{"compound": "AuZn", "space_group": "P21/m, monoclinic", "method": "DFT-LDA", "density of states within about 0.2 eV of the Fermi energy [states/eV per atom]": 0.257}
{"compound": "Zr4CoNi", "space_group": "I422, tetragonal", "method": "DFT (PBEsol)", "density of states within about 0.2 eV of the Fermi energy [states/eV per atom]": 1.148, "G_Hill [GPa]": 27.54, "polycrystalline Young's modulus (Hill) [GPa]": 77.19, "elastic constant C11 [GPa]": 178.6, "elastic constant C12 [GPa]": 141.8, "elastic constant C13 [GPa]": 92.65}
{"compound": "MoSnSe4", "space_group": "Imm2, orthorhombic", "method": "MS0", "density of states within about 0.2 eV of the Fermi energy [states/eV per atom]": 0.260, "DOS spin polarization near EF [%]": 61.53, "largest on-site spin moment [Bohr magnetons]": 1.427}
{"compound": "CeNi", "space_group": "Cmcm", "method": "DFT (PBEsol)", "density of states within about 0.2 eV of the Fermi energy [states/eV per atom]": 2.176, "mean magnitude of the group velocity on the Fermi surface [10⁵ m/s]": 1.645}
{"compound": "TiAgNiGa", "space_group": "F-43m, cubic", "method": "HSE06 hybrid DFT", "density of states within about 0.2 eV of the Fermi energy [states/eV per atom]": 0.337, "mean magnitude of the group velocity on the Fermi surface [10⁵ m/s]": 5.171}
{"compound": "Sr2Rh2Ni", "space_group": "Immm, orthorhombic", "method": "vdW-DF3-opt2", "density of states within about 0.2 eV of the Fermi energy [states/eV per atom]": 0.946}
{"compound": "Mg2Sc6O", "space_group": "Fm-3m, cubic", "system": "(110) in-plane biaxial strain of -1.5%", "method": "HSE12s", "density of states within about 0.2 eV of the Fermi energy [states/eV per atom]": 0.743, "strain energy [meV per atom]": 4.646, "mean in-plane stress (negative in compression) [GPa]": -2.447}
{"compound": "bismuth monotelluride", "space_group": "Fm-3m, cubic", "method": "DFT (PBEsol)", "density of states within about 0.2 eV of the Fermi energy [states/eV per atom]": 0.760, "elastic constant C11 [GPa]": 121.4, "elastic constant C12 [GPa]": 21.72, "elastic constant C44 [GPa]": -1.18}